{"compound": "ordered SrClBr₀.₅I₀.₅", "space_group": "R3m", "system": "+2.4% biaxial strain parallel to (0001)", "method": "PBEsol", "calculated electronic band gap [eV]": 4.21}
{"compound": "CsKNiF6", "space_group": "F-43m", "method": "GW (G₀W₀@PBEsol)", "calculated electronic band gap [eV]": 5.28}
{"compound": "monoclinic TiO", "system": "-3% biaxial strain parallel to (001)", "method": "PBEsol+U", "calculated electronic band gap [eV]": 0.00}
{"compound": "Hf₂LaNaO₆", "space_group": "P4/mmm", "method": "r2SCAN0", "calculated electronic band gap [eV]": 6.28}
{"compound": "Pt₂Co₃Fe₃", "space_group": "Pmmm", "system": "+2.25% uniaxial strain parallel to [100]", "method": "PBEsol", "calculated electronic band gap [eV]": 0.00}
{"compound": "Cs3ZnCl5", "space_group": "I4/mcm", "method": "HSE06@PBE", "calculated electronic band gap [eV]": 5.86}
{"compound": "BPO4", "space_group": "P3121", "system": "at 15 GPa", "method": "HSE06", "calculated electronic band gap [eV]": 10.00}
{"compound": "TiIr3O8", "space_group": "C2/m", "system": "at 10 GPa", "method": "PBE", "calculated electronic band gap [eV]": 0.00}
{"compound": "SnSiC2", "space_group": "P3m1", "system": "+2.4% biaxial strain in the (0001) plane, other dimensions held", "method": "PBE", "calculated electronic band gap [eV]": 1.19}
{"compound": "Ga₂MgGeN₄", "space_group": "I4̄", "system": "+3% biaxial strain parallel to (110)", "method": "PBE0@PBE", "calculated electronic band gap [eV]": 3.29}
{"compound": "WS₂", "system": "2D sheet, same cell size and shape as WSe₂", "method": "revPBE", "calculated electronic band gap [eV]": 0.83}
{"compound": "RuCaO₂Se", "space_group": "P4/mmm", "system": "external pressure of 15 GPa", "method": "PBEsol", "calculated electronic band gap [eV]": 0.00}